DFT results

| Formula | Space group | System | Method | Remark | Result |
|---|---|---|---|---|---|
| PtO2 | - | sheet | optB88-vdW | - | directionally averaged hole effective mass (harmonic mean) 2.694 m₀; mean 2D Young's modulus 131.2 N/m |
| ordered Si₀.₅Sn₀.₅ | P3m1 | (0001) biaxial strain, ε = -2.25% | GLLB-SC | - | directionally averaged hole effective mass (harmonic mean) 0.153 m₀ |
| Ga₂TeSe₂ | P1 | (001) biaxial strain, ε = +2.4% | GLLB-SC | - | directionally averaged hole effective mass (harmonic mean) 0.402 m₀ |
| Na₂InAlS₄ (sodium indium aluminum sulfide) | I4̄ | - | LDA+SOC | - | directionally averaged hole effective mass (harmonic mean) 0.702 m₀ |
| C₁₄H₈Te₂ | P2₁/c | - | rVV10 | doubtful: two programs disagree under rVV10 | directionally averaged hole effective mass (harmonic mean) 1.732 m₀ |
| ordered Ga₀.₈Al₀.₂P | R3m | +2.4% equibiaxial strain in (0001), other strain components zero | PBEsol | - | directionally averaged hole effective mass (harmonic mean) 0.224 m₀; E_strain 14.22 meV/atom; mean in-plane stress (negative in compression) 4.622 GPa |
| C₁₀H₆O₆ | C2/c | - | r2SCAN+D3(BJ) | doubtful | directionally averaged hole effective mass (harmonic mean) 3.421 m₀ |
| double perovskite MgLa₂GeO₆ | - | -3% equibiaxial strain in (0001), other strain components zero | mBJ | doubtful | directionally averaged hole effective mass (harmonic mean) 1.905 m₀ |
| CdHgZn₄S₆ (cadmium mercury zinc sulfide) | P3m1 | - | r2SCAN | - | directionally averaged hole effective mass (harmonic mean) 0.563 m₀ |
| zinc silicon nitride (ZnSiN₂) | R3m | - | PBEsol | - | directionally averaged hole effective mass (harmonic mean) 0.563 m₀; arithmetic mean of the Voigt and Reuss shear moduli 93.66 GPa; isotropic Young's modulus in the Voigt–Reuss–Hill (VRH) scheme 240.5 GPa; C11 335.4 GPa; C12 122.4 GPa |
| AgAlGeS4 | I-4 | - | LDA | - | directionally averaged hole effective mass (harmonic mean) 1.242 m₀; optical transition energy (median) 5.497 eV |
| Mg₄Pb₄Te₃SSe₄ | P1 | - | r2SCAN | - | directionally averaged hole effective mass (harmonic mean) 0.455 m₀ |
| lanthanum orthotantalate (LaTaO₄) | I4₁/a | - | TASK | doubtful | directionally averaged hole effective mass (harmonic mean) 2.378 m₀ |
| Zr3TiO8 | I-42m | +1.6% biaxial strain in the (001) plane | r2SCAN | doubtful | directionally averaged hole effective mass (harmonic mean) 1.734 m₀ |
| ordered Si₀.₅Ge₀.₅ | P6̄m2 | - | TASK | - | directionally averaged hole effective mass (harmonic mean) 0.199 m₀ |
| Cs₄Ag₂PBi | Amm2 | - | WC | - | directionally averaged hole effective mass (harmonic mean) 1.115 m₀ |
| Ca3SnF2 | Cmcm | at 0.5 GPa | HSE06 | doubtful | directionally averaged hole effective mass (harmonic mean) 1.591 m₀ |
| NiAs-type magnesium telluride | - | uniaxially strained by -0.5% along [11̄00] | PBEsol | - | directionally averaged hole effective mass (harmonic mean) 0.298 m₀; E_strain 0.129 meV/atom; applied uniaxial stress (σ > 0 for tension) -0.309 GPa |
| C₃H₇NO₂ | P1̄ | at p = 2 GPa | HSE06+D3 | doubtful: two programs disagree under rVV10 | directionally averaged hole effective mass (harmonic mean) 3.736 m₀ |
| monoclinic indium orthoniobate | - | uniaxially strained by +1.6% along [100], zero transverse strain | r2SCAN | - | directionally averaged hole effective mass (harmonic mean) 1.971 m₀; E_strain 2.234 meV/atom; applied uniaxial stress (σ > 0 for tension) 4.216 GPa |
| Ba₄CuAuSb₂ (barium copper gold antimonide) | P4/mmm | in the Ba₄CuAuAs₂ lattice | LDA | doubtful: the gap is so narrow that the bands may be inverted | directionally averaged hole effective mass (harmonic mean) 0.114 m₀ |
| C₂Cl₃N | Cmc2₁ | at p = 3 GPa | TASK | - | directionally averaged hole effective mass (harmonic mean) 1.957 m₀ |
| boron monophosphide (BP) | P6₃/mmc | (0001) biaxial strain, ε = -0.75% | HLE17 | - | directionally averaged hole effective mass (harmonic mean) 0.507 m₀ |
| GaAlSTeSe | P1 | (100) biaxial strain, ε = -1.5% | rSCAN | - | directionally averaged hole effective mass (harmonic mean) 0.601 m₀; E_strain 3.449 meV/atom; mean in-plane stress (negative in compression) -1.270 GPa |